We ran r²SCAN on Zn diffusion along the Σ5 (210)[001] symmetric tilt grain boundary in fcc Ir (remark: this method missed its lab check) and found that its segregation energy referenced to the solute's lowest-energy site in bulk Ir (negative values favor segregation) is -0.21 eV.